First-principles data

Within DFT-r2SCAN, ordered Ta0.5Nb0.5C (R-3m) is found to have a bulk modulus B0 of 325 GPa. Within DFT-r2SCAN, ZnHfRuO6 (Pna21) is found to have a calculated Eg (direct) of 0.20 eV. Within DFT-r2SCAN, a (010) slab of sodium carbodiimide (Na2CN2) (C2/m) is found to have an E_vac − E_VBM of 4.57 eV. Fe3GaO4F4 (Pmc21) was studied in LDA+U, where its spin-spiral rotation angle per unit length (generalized Bloch theorem) equals 315 ° per nm.